DFT results

We ran r2SCAN+rVV10 on the (102) face of copper(I) iodide (Pnma, orthorhombic) and found that its surface energy is 0.23 J/m².
When the (211) face of Co2MnNb (Fm-3m, cubic) is calculated with r2SCAN meta-GGA, the surface energy is 2.83 J/m².